First-principles data

## β-Si3N4, platinum substituting for silicon (Pt(Si)), charge +1, spin 1/2, about Cs symmetry, nucleus: N with 3 Si at 1.71 to 1.73 Å, 4.39 Å from the atom with the most spin
DD-PBE0 on HSE06 geometries results
¹⁴N Fermi contact hyperfine constant: 4.27 MHz
¹⁴N anisotropic hyperfine constant b (A∥ = a + 2b): 1.50 MHz
quadrupolar coupling constant CQ for nitrogen-14: -2.08 MHz
Voronoi spin population of the atom: 0.026 electrons

## sinoite (Si2N2O), nitrogen-vacancy pair (N(O)–Vac(O)), charge +2, spin 1/2, about Cs symmetry, nucleus: N with 3 Si at 1.71 to 1.73 Å, 2.67 Å from the atom with the most spin, mean of 2 alike
r2SCAN on HSE06 geometries results
remark: in a test radical the isotropic part was over 25% off the all-electron value
¹⁴N Fermi contact hyperfine constant: 10.1 MHz
¹⁴N anisotropic hyperfine constant b (A∥ = a + 2b): 3.63 MHz

## wurtzite AlN, carbon substituting for aluminum (C(Al)), charge +2, spin 1/2, about Cs symmetry, nucleus: N with 3 Al at 1.88 to 1.90 Å, with the most spin
PBEsol on HSE06 geometries results
¹⁴N Fermi contact hyperfine constant: 18.5 MHz
¹⁴N anisotropic hyperfine constant b (A∥ = a + 2b): 32.4 MHz
quadrupolar coupling constant CQ for nitrogen-14: 5.07 MHz
Voronoi spin population of the atom: 0.719 electrons

## wurtzite GaN, manganese substituting for gallium (Mn(Ga)), charge 0, spin 2, about C3v symmetry, nucleus: N with 1 Mn at 1.91 Å and 3 Ga at 1.97 to 1.98 Å, 1.91 Å from the atom with the most spin
PBEsol on HSE06 geometries results
¹⁴N Fermi contact hyperfine constant: -2.39 MHz
¹⁴N anisotropic hyperfine constant b (A∥ = a + 2b): -1.18 MHz
quadrupolar coupling constant CQ for nitrogen-14: 0.64 MHz
Voronoi spin population of the atom: -0.014 electrons